First-principles data

Mo₆Al₂C (space group I4/mmm) by DFT (PBEsol) => ΔH_f -0.02 eV/atom
Al₆BAs₇ (space group R3m) by DFT (PBEsol) => ΔH_f -0.27 eV/atom
Cs2YbBrCl3 (space group Cmcm) by DFT (PBEsol) => ΔH_f -2.28 eV/atom
ordered NbW₀.₅Mo₀.₅Se₄ (space group Pmm2) by r2SCAN+D3(BJ) => ΔH_f -0.82 eV/atom
La₂Mo₂C₃ (space group C2/m) by SevenNet-l3i5 (machine-learned potential) => ΔH_f -0.27 eV/atom
K2VCl5Br (space group I4mm) by PET-OMat-S (machine-learned potential) => ΔH_f -1.66 eV/atom
ordered Ca₃Al₀.₅Ga₀.₅O (space group Fm3̄m) by DFT-LDA (remark: doubtful: it includes the strain energy of another functional's geometry) => ΔH_f -1.62 eV/atom
La₃AsS (space group P2₁/m) by r2SCAN meta-GGA => ΔH_f -1.62 eV/atom
TiCu₂Pt (space group P4/mmm) by r2SCAN-L (remark: doubtful: it includes the strain energy of another functional's geometry) => ΔH_f -0.28 eV/atom
Sr₂Se₃ (space group P1̄) by r2SCAN+D3(BJ) => ΔH_f -1.81 eV/atom
HfZr₂SiO₈ (space group Pmmn) by MACE-MPA-0 (machine-learned potential) => ΔH_f -3.27 eV/atom
Al₃Se₃S (space group R3̄m) by DFT (PBEsol) => ΔH_f -0.77 eV/atom